At the rev-vdW-DF2 level, the reaction H₂O* + I* → HI* + OH* on Sc/Si-terminated ScSi(010) (axes c < a < b) (remark: not checked against measurements) shows a surface reaction energy ΔE, each adsorbate in its own cell of 1.06 eV.

At the RPBE-D3(0) on r2SCAN+rVV10 geometries level, one P atom on free-standing monolayer 1H-MoS2 with O in place of one S of the upper face (where it lands from above) (remark: bonds of the sheet break open) shows a total magnetic moment of 1 Bohr magnetons.

According to harmonic transition-state theory on RPBE//rev-vdW-DF2, the reaction Ti(N(CH3)2)3(Cp)* → Ti(cyclo[CCHCHCHCH])(N(CH3)2)3* + H* on Si-terminated TiSi(210) (axes b < c < a) (remark: an adsorbate's ring lies on the surface, and has nearly left its metal; the barrier may be too low, as DFT didn't follow the whole path) has a log10(k_rev/s⁻¹) at 300 °C, per site at unit coverages of 2.1.

According to r2SCAN+rVV10, a free-standing rutile (P42/mnm) TiO₂(110) slab with 6 cation layers (2×1 supercell, non-passivated, 2 In_Ti and 1 V_O in each 38 Å² cell, dopants placed in the outermost cation layer) (remark: not checked against measurements) has an average change in bond vectors upon doping, cation layer 1 counted from the surface near the dopants of 0.97 Å, an average change in bond vectors upon doping, cation layer 2 counted from the surface near the dopants of 0.11 Å, an average change in bond vectors upon doping, cation layer 3 counted from the surface near the dopants of 0.03 Å, an average change in bond vectors upon doping, cation layer 4 counted from the surface near the dopants of 0.01 Å, an average change in bond vectors upon doping, cation layer 5 counted from the surface near the dopants of 0.01 Å and an average change in bond vectors upon doping, cation layer 6 counted from the surface near the dopants of 0.00 Å.